| formula | case | theory | remark | C_Q (e²qQ/h) of ¹⁷O [MHz] |
|---|---|---|---|---|
| a-InGaZnO₄ | O atom (bonded to 3 In and 1 Ga; 3.70 Å from the defect) at interstitial H (charge -1; as a hydroxyl; nearest metals Ga at 2.4 Å, Ga at 2.5 Å, Ga at 2.7 Å, In at 2.8 Å and Ga at 2.9 Å) | LAK on r2SCAN geometries | such values missed their lab check; a learned potential made the glass; it may ionize in a larger cell; metals trap two of the electrons, and in HSE06 such forms are almost never as stable as charge +1 | -2.34 |